Simulation summary

* AuCa3Ge2In3 (P31m), neutral Ge vacancy, 27-atom supercell, referenced to the pure elements: MS1 (remark: doubtful: it includes the strain energy of another functional's geometry) defect formation enthalpy ΔHf 1.22 eV
* FKO6Te3 (R-3), K-site Ba, on 1 of 4 sublattice sites: r²SCAN energy of substitution -0.84 eV
* F4PdZn (I-4), neutral interstitial F, 24-atom supercell, referenced to the pure elements: r²SCAN (remark: doubtful: it includes the strain energy of another functional's geometry) defect formation enthalpy ΔHf -1.41 eV
* Nb5W3 (P4/mmm), (1 1 0) slab, d_slab = 6.8 Å: r2SCAN+SOC surface formation energy 2.75 J/m^2
* Al5CdCo6Si3 (P31m), middle impurity pair: BLYP density of electronic states g(E) within roughly 0.4 eV on either side of the Fermi level 0.615 states/eV per atom
* Pt2Sc3Zn9 (C2/m), neutral Zn vacancy (8-fold site), 28-atom supercell: BEEF-vdW density of electronic states g(E) within roughly 0.4 eV on either side of the Fermi level 0.565 states/eV per atom
* La5RuSn2, (010) slab, ~12 Å thick, indexed on the ordered crystal's axes, outermost La replaced by Y: SG4 vacuum work function 3.05 eV
* AgLa2Mg4Rh (Amm2), La-site Y (13-fold site), on 1 of 8 sublattice sites: r²SCAN density of electronic states g(E) within roughly 0.4 eV on either side of the Fermi level 0.566 states/eV per atom
* GeNi3PdSi (P3m1), (11-20) slab, d_slab = 7.9 Å: HSEsol (remark: doubtful: it includes the strain energy of another functional's geometry) surface formation energy 1.82 J/m^2
* NbO5V (P4/nmm), (1 0 0) slab, d_slab = 6.8 Å: PBEsol+U (remark: doubtful: it includes the strain energy of another functional's geometry) surface formation energy 0.61 J/m^2
* Zn3Ga2Ge3N8 (P-4), neutral Ga vacancy (site 2 of 2), 32-atom cell: r2SCAN+D3(BJ) net spin magnetisation per cell 2.979 μ_B, maximum local spin moment 0.447 μ_B
* Co8NiPtRh (Cm): r²SCAN enthalpy of formation -0.04 eV/atom
* Sc2Se2Te (Immm), (1 0 0) slab, d_slab = 5.9 Å: HSEsol electron affinity (EA) 4.30 eV
* Sr2MgS3 (P-3m1), (10-10) surface, 10.5 Å film: HISS ionization potential 5.30 eV
* Mg3Zr2 (R-3m): PBEsol density of electronic states g(E) within roughly 0.4 eV on either side of the Fermi level 0.802 states/eV per atom, elastic constant C11 93.26 GPa, elastic constant C12 31.55 GPa, elastic constant C13 28.43 GPa, elastic constant C33 116.0 GPa, elastic constant C44 17.68 GPa
* Hf6N2O (P-31m), Se substituting for N, 1 in 6: r²SCAN a 5.660 Å, cell length c 5.174 Å, average distance from the impurity site to the 6 nearest atoms 2.520 Å, relative change in volume per atom 4.385 %
* AlC3Nb4 MAX phase, C-site O (site 1 of 2), 16.7% O-doped: AM05 density of electronic states g(E) within roughly 0.4 eV on either side of the Fermi level 0.396 states/eV per atom
* AsIn6Sb5 (P4mm): HISS density of electronic states g(E) within roughly 0.4 eV on either side of the Fermi level 0.333 states/eV per atom
* S3SeSnW (C2/m): r2SCAN+D3(BJ) a 24.85 Å, b-axis lattice constant 3.395 Å, cell length c 6.346 Å, volumetric mass density 6.105 g/cm^3, mean NN distance 2.456 Å, β angle of the conventional unit cell 103.9 °
* CdO3SnZn (P21/m), (0 1 0) slab, d_slab = 4.4 Å: LDA electron affinity (EA) 4.24 eV
* N2SeZr2 (P63/mmc), N-site Si, on 1 of 16 sublattice sites: MS-PBEl (remark: doubtful: the moment doesn't fit the electron count, so bands are partly filled on this k-mesh) net spin magnetisation per cell 0.780 μ_B, maximum local spin moment 0.116 μ_B
* Cu3TiZn4 (P4/mmm), neutral Zn on the Ti site, 32-atom supercell: SOGGA density of electronic states g(E) within roughly 0.4 eV on either side of the Fermi level 0.428 states/eV per atom
* LaMg10Pd2 (Fmmm), La-site Ba, on 1 of 4 sublattice sites: r²SCAN energy of substitution 0.53 eV
* A15 GeMo3, Mo-site Ti, on 1 of 24 sublattice sites: PBEsol energy of substitution -1.16 eV
* F3Pb (Fm-3m), (0 0 1) slab, d_slab = 13.5 Å: r2SCAN+rVV10+SOC electron affinity (EA) 6.19 eV
* InNi2Pr (Pmma): r²SCAN density of electronic states g(E) within roughly 0.4 eV on either side of the Fermi level 0.885 states/eV per atom, spin polarization around the Fermi energy 35.40 %, maximum local spin moment 2.044 μ_B
* MgMnSTe (Pmc21): r²SCAN maximum local spin moment 4.436 μ_B
* Co2Ga3RhZr3 (P-62m), (10-10) slab, d_slab = 6.0 Å: HSE06 vacuum work function 3.63 eV
* GePt7 (Fm-3m), neutral Pt on the Ge site, 32-atom supercell: PBEsol density of electronic states g(E) within roughly 0.4 eV on either side of the Fermi level 1.160 states/eV per atom
* HfPtPd2 (P4/mmm): r²SCAN density of electronic states g(E) within roughly 0.4 eV on either side of the Fermi level 0.293 states/eV per atom
* Al3As2InSb2 (P3m1), (11-20) slab, d_slab = 10.6 Å: HSE06 computed band gap 1.43 eV
* Sc3RhGaAl2Sn2 (Amm2), (010) surface, 17.9 Å film: PBEsol surface formation energy 1.16 J/m^2